Simulation summary

gas-phase reaction [CH3][N]1[SiH]2[N]([CH3])[C]12[CH3] → [CH3][N]1[SiH]2[N][C]12[CH3] + CH3 | r2SCAN+rVV10//PBE0-D3(BJ) | reaction enthalpy Δ_rH at T = 298 K 244.6 kJ/mol
gas-phase reaction Zn(iPr-amd)(C2H5) → Zn(C2H5) + iPr-amd, iPr-amd: N,N'-diisopropylacetamidinate | rev-vdW-DF2//PBE0-D3(BJ) (remark: not checked against measurements) | reaction enthalpy Δ_rH at T = 298 K 324.1 kJ/mol
gas-phase reaction HfCp2Cl2 + H2O → HfCpCl2(OH) + CpH | CCSD(T)//PBE0-D3(BJ) (remark: not checked against measurements) | reaction enthalpy ΔH_r at T = 298 K 8.9 kJ/mol
gas-phase reaction C6H5NH2 + cyclo[OSiH2OSiH2OSiH2] → C6H5NHSiH2OSiH2OSiH2OH, second reactant: a molecular model of a siloxane ring of three Si; surface modeled: silica | ωB97M-V//ωB97X-D3(BJ) (remark: not checked against measurements) | enthalpy change of the reaction at 298 K 6.8 kJ/mol | Δ_rG(100 °C, 1 bar) 63.7 kJ/mol | Δ_rG(200 °C, 1 bar) 79.8 kJ/mol | Δ_rG(300 °C, 1 bar) 95.8 kJ/mol | Δ_rG(400 °C, 1 bar) 111.6 kJ/mol